DFT (PBEsol) run on TiBa2O3F2 (#129) finished: E_f = -3.44 eV atom⁻¹
DFT (r2SCAN) run on Pd2Ta3 (#139) finished: E_f = -0.31 eV atom⁻¹
PET-OMat-S (machine-learned potential) run on CoFe3VZr (#160) finished: E_f = -0.16 eV atom⁻¹
DFT-LDA run on Rh4MoAl5 (#123) (remark: doubtful) finished: E_f = -0.88 eV atom⁻¹
PET-OMat-S (machine-learned potential) run on Zn3Hg2Mg3S8 (#156) finished: E_f = -0.85 eV atom⁻¹
hybrid DFT (HSE06) run on PbInPt (#129) finished: E_f = -0.46 eV atom⁻¹
BEEF-vdW run on lanthanum monogermanide (LaGe) (#194), started as wurtzite (remark: doubtful: it includes the strain energy of another functional's geometry) finished: E_f = -0.28 eV atom⁻¹
hybrid DFT (HSE06) run on GaCo4Y4 (#12) (remark: doubtful: it relaxed to a cell whose proportions differ from the given one's by over 8%) finished: E_f = 0.00 eV atom⁻¹
MACE-MPA-0 (machine-learned potential) run on Fe4Pt3Pd (Pmmm) finished: E_f = -0.19 eV atom⁻¹
RPA@r²SCAN run on GaCoRuZr (#216) (remark: doubtful: it includes the strain energy of another functional's geometry) finished: E_f = -0.53 eV atom⁻¹
DFT (PBEsol) run on AuPd (#74) finished: E_f = -0.07 eV atom⁻¹
hybrid DFT (HSE06) run on PtReS3Se (#156) (remark: doubtful: it includes the strain energy of another functional's geometry) finished: E_f = -0.25 eV atom⁻¹
DFT-LDA run on Sc2CoSn (P4/mmm) finished: E_f = -0.53 eV atom⁻¹
HSE06+D3(BJ) run on Hf2WS2Se4 (Cm) (remark: doubtful: it includes the strain energy of another functional's geometry) finished: E_f = -1.13 eV atom⁻¹
mBEEF run on RbSrCl3 (R-3) (remark: doubtful: it includes the strain energy of another functional's geometry) finished: E_f = -2.61 eV atom⁻¹
TM run on PtRhV4 (#216) finished: E_f = -0.24 eV atom⁻¹
DFT (PBEsol) run on NiMo3W2 (#8) finished: E_f = 0.27 eV atom⁻¹
PET-OMAD-S (machine-learned potential) run on Cd2CaCs2S4 (#12) finished: E_f = -1.21 eV atom⁻¹
DFT (PBEsol) run on Au5Ti3 (#123) finished: E_f = -0.45 eV atom⁻¹
PET-OMAD-S (machine-learned potential) run on Ga2Al2Se3Te3 (#10) (remark: doubtful: it includes the strain energy of another functional's geometry) finished: E_f = -0.42 eV atom⁻¹
hybrid DFT (HSE06) run on Pd2PtSe6 (#12) (remark: doubtful: it includes the strain energy of another functional's geometry) finished: E_f = -0.36 eV atom⁻¹
DFT (r2SCAN) run on Zn2YAl (#225) finished: E_f = -0.33 eV atom⁻¹
DFT-LDA run on BaIrRh2In4 (R-3m) (remark: doubtful: it includes the strain energy of another functional's geometry) finished: E_f = -0.33 eV atom⁻¹
r²SCAN+rVV10 run on W2VSnSe8 (P3m1) (remark: doubtful: it includes the strain energy of another functional's geometry) finished: E_f = -0.41 eV atom⁻¹
mBEEF run on SnBa2Te3 (#164) finished: E_f = -1.40 eV atom⁻¹
DFT (r2SCAN) run on Li2NaCs2Br5 (#2) finished: E_f = -1.95 eV atom⁻¹
r²SCAN+D3(BJ) run on C6H6BrNO (#4) finished: E_f = -0.19 eV atom⁻¹
DFT (PBEsol) run on SnSc8Si3N2 (#38) finished: E_f = -1.09 eV atom⁻¹
DFT (PBEsol) run on Au5Cr (#6) finished: E_f = 0.07 eV atom⁻¹
DFT (PBEsol) run on Cu2CdSiSe4 (Ama2) finished: E_f = -0.26 eV atom⁻¹
hybrid DFT (HSE06) run on Ba6As3P (Cm) (remark: doubtful: it includes the strain energy of another functional's geometry) finished: E_f = -1.21 eV atom⁻¹
SCAN run on Al5CoMn4 (#123) (remark: doubtful: it includes the strain energy of another functional's geometry) finished: E_f = -0.42 eV atom⁻¹